compound; symmetry; case; functional; remark; result; experiment
B4PN3; P-43m; neutral phosphorus-on-nitrogen antisite (P_N), 64-atom cell, chemical potentials of the pure elements; LDA; doubtful: it includes the strain energy of another functional's geometry; ΔEf 2.51 eV; -
ZrN; P63/mmc; -; rSCAN; -; density of states within about 0.4 eV of the Fermi energy 0.259 states/eV per atom; -
ordered GeSe0.5Te0.5; Cm; (010) slab, 12.1 Å thick; LDA; doubtful: it includes the strain energy of another functional's geometry; surface energy 0.50 J/m^2; -
Ni2GeSi; Pmc21; (010) surface, 16.9 Å film; r²SCAN; -; work function φ 4.38 eV; -
2H-SiC; P63mc; (10-10) surface, 5.3 Å film, hydrogen-capped; HSE06@PBE; -; ionization potential 5.70 eV; -
SnGe4SeTe4; Cm; neutral tin interstitial (Sn_i), 30-atom cell, chemical potentials of the pure elements; r2SCAN+rVV10; -; ΔEf 2.12 eV; -
ZnSiN2; P3m1; (11-20) slab, 7.6 Å thick; r²SCAN; -; ionization potential 5.27 eV; -
ordered Mg0.5Zn0.5Se; P3m1; -; PBEsol; -; "lattice parameter along the a axis 4.086 Å; unit-cell parameter c 6.711 Å"; -
Si3N4; -; (0001) film, about 7 Å thick, with As for the outermost N; LDA; -; ionization potential 5.52 eV; -
In2BiTe3; P-3m1; (10-10) slab, 15.3 Å thick; PBEsol; -; work function φ 4.23 eV; -
InAlSb2; P-4m2; neutral In-on-Al antisite, 32-atom cell, from the pure elements; LAK; doubtful: it includes the strain energy of another functional's geometry; ΔEf 0.18 eV; -
HfTiNbN3; C2; substitutional arsenic impurity at the nitrogen site (As_N) (site 2 of 3), 1 out of 15; r²SCAN; -; density of states within about 0.4 eV of the Fermi energy 0.361 states/eV per atom; -
ordered Mg0.8Zn0.2O; C2/m; (110) slab, 11.3 Å thick; PBEsol; -; "mean nearest-neighbour distance 2.000 Å; film thickness measured between the outermost atomic centers 10.73 Å; minimum nearest-neighbour distance 1.857 Å"; -
Al3Ag; Pm-3m; (111) slab, 4.7 Å thick; WC; doubtful; density of states within about 0.2 eV of the Fermi energy 0.680 states/eV per atom; -
Nb4AsP3; Cm; Ge substituting for P (site 2 of 3), under +1% of biaxial strain in the (001) plane ({101} on the underlying tetragonal axes), 1 in 9; LDA; doubtful; density of states within about 0.4 eV of the Fermi energy 0.328 states/eV per atom; -
ordered Mg0.5Zn0.5Te; P3m1; (11-20) slab, 6.6 Å thick; HSE06@PBE; -; theoretical minimum direct energy gap 3.158 eV; -
Ta2Mo3; Fmmm; -; r²SCAN; -; density of states within about 0.2 eV of the Fermi energy 0.558 states/eV per atom; -
Cd2Mn3Te5; Cm; substitutional antimony impurity at the tellurium site (Sb_Te) (site 4 of 5), 1 out of 15; r²SCAN; not the ground state; "total magnetization of the cell 44 μB; largest local spin magnetic moment μ_spin 4.432 μB"; -
NiAl; P6/mmm; (10-11) slab, 10.5 Å thick; PBE; doubtful: it includes the strain energy of another functional's geometry; surface energy 2.44 J/m^2; -
PbHgS2; R3m; (11-20) slab, 8.2 Å thick; LDA; -; electron affinity χ 4.18 eV; -
ZnTe; I-4m2; neutral Zn-on-Te antisite, under -1% of biaxial strain in the (001) plane, 32-atom cell, Te-rich; PET-OMat-S (machine-learned potential); -; ΔEf 4.08 eV; -
InGaTe2; R-3m; neutral Te vacancy, 28-atom cell; PBEsol; -; density of states within about 0.4 eV of the Fermi energy 0.412 states/eV per atom; -
HfWO4; Cmmm; (010) slab, 3.5 Å thick; PBEsol; -; surface energy 1.23 J/m^2; -
RuPb2; P42/mnm; (100) slab, 6.7 Å thick; r2SCAN+SOC; -; density of states within about 0.2 eV of the Fermi energy 0.472 states/eV per atom; -
Ca3As2O8; R-3m; -; MACE-MPA-0+D3(BJ) (machine-learned potential); -; E_form -2.49 eV/atom; Ca3As2O8 (R3c): formation enthalpy = -3330.5 kJ/mol (298 K)
Hf2V2CN3; C2/m; -; PET-OMAD-S (machine-learned potential); -; V/N 10.1 Å3/atom; -
ordered Zn0.5Hg0.5Te; P-4m2; -; PBEsol; -; "GH 16.77 GPa; Young's modulus E in the Hill approximation 44.81 GPa; mixing enthalpy with respect to F-43m HgTe and F-43m ZnTe 12.77 meV/atom; polycrystalline Poisson's ratio ν (Hill average) 0.336; polycrystalline P-wave velocity 3.129 km s⁻¹; aggregate shear-wave velocity VS 1.554 km s⁻¹"; -
TaWS4; P-3m1; -; LAK; -; density of states within about 0.4 eV of the Fermi energy 0.299 states/eV per atom; -
CdI2-type PtO2; -; 2D form, N = 4 layers; PBEsol; -; direction-averaged hole mass mh (harmonic mean) 1.892 m_0; -
C15 CaNi2; -; -; PBEsol; -; lattice parameter along the a axis 7.073 Å; a = 7.239 Å (MgCu2 type, X-ray diffraction)
TiO2; Pnma; (010) slab, 3.8 Å thick; RPBE; -; electron affinity χ 4.08 eV; TiO2 (phase not stated): electron affinity = 4 eV
CsSeO4; I41/amd; (001) slab, 7.3 Å thick; PBEsol; -; density of states within about 0.2 eV of the Fermi energy 1.348 states/eV per atom; -